* Hf3Ta2 (P3m1): PET-OMAD-S (machine-learned potential) energy of formation 0.2 eV per atom
* ZrTiN$_{2}$ (P4/mmm, #123): WC (remark: doubtful: it includes the strain energy of another functional's geometry) energy of formation -1.9 eV per atom
* NbCo$_{2}$Al (P4/mmm, #123): BLYP (remark: doubtful: it includes the strain energy of another functional's geometry) energy of formation -0.3 eV per atom
* TiReS3Te (P3m1): SevenNet-0 (machine-learned potential) (remark: doubtful: it includes the strain energy of another functional's geometry) energy of formation -0.6 eV per atom
* Er3Co6Al2 (Im-3m): PBE energy of formation -0.4 eV per atom
* IrC (Pnma, #62): PBE (remark: doubtful: it includes the strain energy of another functional's geometry) energy of formation 0.7 eV per atom
* In$_{2}$AsSb (P3m1, #156): PBEsol energy of formation -0.1 eV per atom
* TaNbMo$_{2}$P$_{4}$ (Pmm2, #25): PBE energy of formation -0.8 eV per atom
* Ti2Ru2AsP (P-6): PBE (remark: doubtful: it includes the strain energy of another functional's geometry) energy of formation -0.8 eV per atom
* MnFePdNi$_{5}$ (Immm, #71): MACE-MPA-0 (machine-learned potential) energy of formation -0.1 eV per atom
* InBN2 (R-3m): PBEsol energy of formation 0.8 eV per atom
* Ga2Al3As4Bi (R3m): PBE energy of formation -0.3 eV per atom
* Ga$_{5}$AlN$_{6}$ (P3m1, #156): LDA (remark: doubtful: it includes the strain energy of another functional's geometry) energy of formation -0.9 eV per atom
* zinc-blende aluminum phosphide (F$\bar{4}$3m, #216): r²SCAN energy of formation -0.7 eV per atom [lab value: formation enthalpy = -39.3 kcal/mol (298 K)]
* Ba2YBiO6 (P4/mmm): PBE (remark: doubtful: it includes the strain energy of another functional's geometry) energy of formation -2.4 eV per atom
* BaPbPI (Pmm2, #25): PBEsol energy of formation -0.7 eV per atom
* Pb$_{2}$TiBiO$_{6}$ (Fm$\bar{3}$m, #225): SevenNet-0 (machine-learned potential) energy of formation -1.6 eV per atom
* Ga$_{2}$AlSbAs$_{2}$ (Cm, #8): vdW-DF-cx energy of formation -0.3 eV per atom
* InAlAsSb (Ima2), Ima2 order: PET-OMAD-S+D3(BJ) (machine-learned potential) energy of formation -0.1 eV per atom
* WMo$_{3}$Se$_{8}$ (P$\bar{6}$m2, #187): rev-vdW-DF2 energy of formation -0.6 eV per atom
* Hf2TaNbC4 (I4/mmm): PBEsol (remark: doubtful: it includes the strain energy of another functional's geometry) energy of formation -0.8 eV per atom
* indium arsenide (InAs) (Immm, #71): PBE+D4 energy of formation -0.1 eV per atom [lab value: InAs (cubic, F-43m): formation enthalpy = -58 kJ/mol]
* In$_{4}$Se$_{3}$S (P3m1, #156), ordering with P3m1 symmetry, 0% of pairs unlike: LDA energy of formation -0.5 eV per atom
* Sr$_{4}$Ti$_{3}$O$_{10}$ (I4/mmm, #139): PBEsol (remark: doubtful: it includes the strain energy of another functional's geometry) energy of formation -3.2 eV per atom